DFT results

PtTe5 (P2/m), (100) surface, 20.4 Å film; vdW-DF3-opt2; density of states within about 0.2 eV of the Fermi level: 0.466 states/eV per atom